DFT results

amorphous phase of InGaZnO4 (270 K/ps quench), O atom (neighbours Ga at 1.92 Å (which has 4 O), In at 2.20 Å (4 O), In at 2.24 Å (5 O), In at 2.35 Å (6 O); 2.7 Å from the defect) at an O vacancy (charge +1; the missing O was bonded to 2 In and 2 Zn; nearest metals Zn at 1.9 Å, In at 2.2 Å, In at 2.3 Å, Zn at 2.5 Å and Zn at 3.2 Å) by LAK on r2SCAN geometries (remark: not checked against measurements; a learned potential made the glass; this form is never the stable one in HSE06) → isotropic ¹⁷O hyperfine coupling -84.0 MHz, principal ¹⁷O hyperfine value (smallest in size) -77.0 MHz, principal ¹⁷O hyperfine value (middle in size) -77.0 MHz, principal ¹⁷O hyperfine value (largest in size) -98.0 MHz
amorphous Ga2O3 (a-Ga2O3), O atom (neighbours Ga at 1.86 Å (which has 4 O), Ga at 1.89 Å (4 O), Ga at 1.93 Å (4 O); 1.45 Å from the defect) at an O vacancy (charge +1; the missing O was bonded to 3 Ga; nearest metals Ga at 1.7 Å, Ga at 1.8 Å, Ga at 2.1 Å, Ga at 3.1 Å and Ga at 3.1 Å) by HSE06 on r2SCAN geometries (remark: not checked against measurements; a learned potential made the glass; this form is never the stable one in HSE06) → isotropic ¹⁷O hyperfine coupling -156 MHz, principal ¹⁷O hyperfine value (smallest in size) -143 MHz, principal ¹⁷O hyperfine value (middle in size) -143 MHz, principal ¹⁷O hyperfine value (largest in size) -183 MHz
indium zinc oxide (amorphous, 1 In per 2 Zn), O atom (neighbours Zn at 1.96 Å (which has 4 O), Zn at 2.01 Å (4 O), In at 2.09 Å (4 O), In at 2.35 Å (5 O); 2.66 Å from the defect) at an O vacancy (charge +1; the missing O was bonded to 2 In and 2 Zn; nearest metals In at 2.0 Å, Zn at 2.1 Å, In at 2.2 Å, Zn at 2.9 Å and Zn at 3.5 Å) by HSE06 on r2SCAN geometries (remark: not checked against measurements; a learned potential made the glass; it may ionize in a larger cell; this form is never the stable one in HSE06) → isotropic ¹⁷O hyperfine coupling -56.5 MHz, principal ¹⁷O hyperfine value (smallest in size) -49.0 MHz, principal ¹⁷O hyperfine value (middle in size) -49.2 MHz, principal ¹⁷O hyperfine value (largest in size) -71.2 MHz
In-Ga-Zn oxide (amorphous, 1:1:2 metal atomic ratio), O atom (neighbours In at 2.07 Å (which has 3 O), In at 2.08 Å (6 O), In at 2.13 Å (6 O); 3.4 Å from the defect) at an O vacancy holding one H (charge 0; as H on metal; the missing O was bonded to 3 In and 1 Zn; nearest metals Zn at 1.9 Å, In at 2.2 Å, In at 2.8 Å, In at 3.4 Å and Zn at 3.8 Å) by LAK on r2SCAN geometries (remark: not checked against measurements; a learned potential made the glass; this form is never the stable one in HSE06) → isotropic ¹⁷O hyperfine coupling -64.4 MHz, principal ¹⁷O hyperfine value (smallest in size) -47.9 MHz, principal ¹⁷O hyperfine value (middle in size) -48.0 MHz, principal ¹⁷O hyperfine value (largest in size) -97.3 MHz
indium gallium oxide (amorphous, 1 In per 5 Ga), O atom (neighbours Ga at 1.81 Å (which has 3 O), In at 2.09 Å (6 O), In at 2.20 Å (6 O); 3.06 Å from the defect) at an O vacancy (charge +1; the missing O was bonded to 1 In and 2 Ga; nearest metals Ga at 1.6 Å, Ga at 1.7 Å, In at 2.6 Å, Ga at 3.3 Å and In at 3.7 Å) by LAK on r2SCAN geometries (remark: not checked against measurements; a learned potential made the glass; this form is never the stable one in HSE06) → isotropic ¹⁷O hyperfine coupling -27.1 MHz, principal ¹⁷O hyperfine value (smallest in size) -17.8 MHz, principal ¹⁷O hyperfine value (middle in size) -18.5 MHz, principal ¹⁷O hyperfine value (largest in size) -45.2 MHz
gallium zinc oxide (amorphous, 1 Ga per 1 Zn), O atom (neighbours Ga at 1.90 Å (which has 4 O), Ga at 1.91 Å (3 O), Zn at 2.04 Å (4 O), Zn at 2.30 Å (5 O); 2.41 Å from the defect) at an O vacancy (charge +1; the missing O was bonded to 2 Ga and 1 Zn; nearest metals Ga at 1.6 Å, Zn at 2.6 Å, Ga at 2.7 Å, Ga at 3.1 Å and Zn at 3.2 Å) by HSE06 on r2SCAN geometries (remark: not checked against measurements; a learned potential made the glass; this form is never the stable one in HSE06) → isotropic ¹⁷O hyperfine coupling -102 MHz, principal ¹⁷O hyperfine value (smallest in size) -91.0 MHz, principal ¹⁷O hyperfine value (middle in size) -92.0 MHz, principal ¹⁷O hyperfine value (largest in size) -123 MHz
amorphous In-Ga-Zn oxide (In:Ga:Zn = 2:3:1), O atom (neighbours Ga at 1.86 Å (which has 4 O), Ga at 1.91 Å (4 O), Ga at 1.94 Å (3 O); 2.65 Å from the defect) at an O vacancy (charge +1; the missing O was bonded to 2 In and 1 Ga; nearest metals Ga at 1.8 Å, In at 2.5 Å, In at 2.5 Å, Zn at 2.9 Å and Ga at 3.0 Å) by LAK on r2SCAN geometries (remark: not checked against measurements; a learned potential made the glass; it may ionize in a larger cell; this form is never the stable one in HSE06) → isotropic ¹⁷O hyperfine coupling -79.4 MHz, principal ¹⁷O hyperfine value (smallest in size) -71.1 MHz, principal ¹⁷O hyperfine value (middle in size) -71.4 MHz, principal ¹⁷O hyperfine value (largest in size) -95.8 MHz
In-Ga-Zn oxide (amorphous, 1:1:4 metal atomic ratio), O atom (neighbours Zn at 1.95 Å (which has 3 O), Zn at 1.98 Å (4 O), Zn at 1.99 Å (4 O), In at 2.24 Å (6 O); 3.02 Å from the defect) at an O vacancy (charge +1; the missing O was bonded to 1 In and 2 Zn; nearest metals Zn at 1.6 Å, Zn at 1.7 Å, Zn at 2.7 Å, In at 3.0 Å and In at 3.1 Å) by r²SCAN (remark: not checked against measurements; a learned potential made the glass; it may ionize in a larger cell; this form is never the stable one in HSE06) → isotropic ¹⁷O hyperfine coupling -73.3 MHz, principal ¹⁷O hyperfine value (smallest in size) -61.7 MHz, principal ¹⁷O hyperfine value (middle in size) -61.9 MHz, principal ¹⁷O hyperfine value (largest in size) -96.3 MHz